Computed values

Compound & Symmetry & Method & Remark & Net moment [μB per atom] \\
\hline
Zn$_{4}$Te$_{3}$Se & R3m, rhombohedral & HSE06 & - & 0.00 \\
BaPd5Sn3 & Cmcm & r²SCAN & - & 0.00 \\
Bi4MgO9 & P2/c & HSE06 & - & 0.00 \\
ZnCa$_{3}$O$_{4}$ & P6$_{3}$mc, hexagonal & r²SCAN & - & 0.00 \\
PdTa$_{2}$ & Fmmm, orthorhombic & r²SCAN & - & 0.00 \\
1T-NiLi$_{2}$O$_{2}$ & - & r2SCAN+U & - & 0.00 \\
SnCdCs$_{2}$O$_{4}$ & I$\bar{4}$, tetragonal & r²SCAN & - & 0.00 \\
GaRhLi$_{2}$ & F$\bar{4}$3m, cubic & r²SCAN & - & 0.00 \\
ilmenite-type LiNbO3 & R-3 & HSE06 & - & 0.00 \\
SnLi$_{2}$TeO$_{6}$ & Pnn2, orthorhombic & r²SCAN & - & 0.00 \\
lithium tungsten oxide & Fd$\bar{3}$m, cubic & r2SCAN+U & - & 0.00 \\
ZnLa$_{2}$O$_{4}$ & Cmce, orthorhombic & r2SCANh & - & 0.00 \\
LiLa(CN2)2 & P21/m & r2SCAN+rVV10 & - & 0.00 \\
SnAg$_{2}$SeS$_{2}$ & Cmc2$_{1}$, orthorhombic & HSE06+D3 & - & 0.00 \\
NiZr$_{2}$Hf & Cmcm, orthorhombic & r²SCAN & - & 0.00 \\
AgTmSe$_{2}$ & P2$_{1}$2$_{1}$2$_{1}$, orthorhombic & r²SCAN & 4f moments left out & 0.00 \\